| Formula | Symmetry | Case | Theory | Remark | Result |
|---|---|---|---|---|---|
| Ga₃Al₃PAs₅ | #25 | neutral antisite phosphorus on the aluminum sublattice (site 1 of 2), pure-element reservoirs, 24-atom supercell | DFT (LDA) | - | energy of formation 2.62 eV |
| Au4AgSn | C2/m | (100) surface, 9.6 Å film | DFT-r2SCAN | doubtful | DOS within ~0.2 eV of EF 0.283 states/eV per atom |
| TaVPt2 | C2/m | - | rVV10 | doubtful: it includes the strain energy of another functional's geometry | ΔHf -0.52 eV/atom |
| AgZn2Ga | P4/mmm | - | MACE-MPA-0 (machine-learned potential) | without LO-TO splitting | highest optical phonon frequency at Γ 182 1/cm |
| SiC2N4 | Pn-3m | - | DFT-PBEsol | - | unit-cell parameter a 6.670 angstrom |
| Fe₅Ir (1 0 0) surface | #65 | slab thickness = 4.0 Å | DFT-r2SCAN | - | work function φ 4.86 eV |
| InAl₈ (0 0 1) surface | #139 | slab thickness = 4.0 Å | DFT-PBEsol | doubtful | DOS within ~0.2 eV of EF 0.545 states/eV per atom |
| Hf2MoFe3 | R-3m | neutral Hf-on-Fe antisite, 24-atom cell | DFT-PBEsol | not the ground state | DOS within ~0.4 eV of EF 1.036 states/eV per atom; spin polarisation of the electronic states near the Fermi level -9.38 %; cell spin magnetic moment 5.09 Bohr magnetons; max. atomic spin moment ms 0.669 Bohr magnetons |
| Ba₂HfOS₃ (0 1 0) surface | #71 | slab thickness = 12.4 Å | DFT (LDA) | - | valence band maximum below the vacuum level 4.41 eV |
| MgAuSb | #119 | -2% biaxial strain in the (001) plane | OFR2 | - | DOS within ~0.4 eV of EF 0.157 states/eV per atom |
| CoTeI | #12 | freestanding sheet, 2 monolayers | r²SCAN+rVV10 | - | mean NN distance 2.553 angstrom; geometric thickness (center to center of the outermost atoms) 9.351 angstrom; average spacing between adjacent layers 6.329 angstrom |
| CdGa₂GeO₆ | #15 | - | DFT-HSE06 | - | CBM effective mass 0.31 m0 |
| Tl₂HgSiSe₄ (1 0 0) surface | #121 | slab thickness = 11.9 Å | DFT (LDA) | - | valence band maximum below the vacuum level 5.49 eV |
| WAl₁₂ | #204 | titanium replacing aluminum, doped with 2.08% titanium | r²SCAN+SOC | - | DOS within ~0.4 eV of EF 0.341 states/eV per atom |
| Mg₂Au | #62 | neutral antisite gold on the magnesium sublattice (site 1 of 2), cell size N_atoms = 24 | DFT-HSE06 | - | DOS within ~0.4 eV of EF 0.271 states/eV per atom |
| VPd2Ag | P4/mmm | Cu substituting for Pd, 1 in 16 | HSEsol | - | DOS within ~0.4 eV of EF 0.571 states/eV per atom |
| beta-SrGeP₂O₈ | - | tin replacing germanium, substituted fraction x = 1/4 | DFT-HSE06 | - | computed maximum gap around the Fermi energy 6.238 eV; computed HOMO-LUMO gap 6.238 eV |
| Mn₂SCl₂ | #12 | neutral sulfur vacancy defect, cell size N_atoms = 30 | DFT-HSE06 | - | computed maximum gap around the Fermi energy 1.704 eV; computed HOMO-LUMO gap 1.704 eV; cell spin magnetic moment 0.000 Bohr magnetons; max. atomic spin moment ms 4.541 Bohr magnetons |
| In₂Sn₇ (101̄0) surface | #162 | slab thickness = 4.9 Å | MACE-MPA-0 (machine-learned potential) | doubtful: the cells may differ in a second way, such as a distortion that only some of them made, so their differences needn't come from the stated change | surface energy 0.32 J/m2 |
| Ag₄In | #87 | lithium replacing silver, doped with 6.25% lithium | DFT-HSE06 | doubtful | DOS within ~0.4 eV of EF 0.227 states/eV per atom |
| Mg₄IrCu₂ (0001) surface | #166 | slab thickness = 14.1 Å | MACE-MPA-0 (machine-learned potential) | - | surface energy 0.81 J/m2 |
| Mo₅CuAl₂ | #115 | neutral aluminum vacancy defect, pure-element reservoirs, 32-atom supercell | DFT-HSE06 | doubtful: it includes the strain energy of another functional's geometry | energy of formation 3.69 eV |
| TaMo₄S₁₀ | #8 | neutral sulfur vacancy defect (site 7 of 10), cell size N_atoms = 30 | r²SCAN+SOC | - | DOS within ~0.4 eV of EF 0.181 states/eV per atom |
| Hf6PdGa2 | P-62m | neutral Ar interstitial, 27-atom cell, from the pure elements | DFT-PBEsol | - | energy of formation 6.29 eV |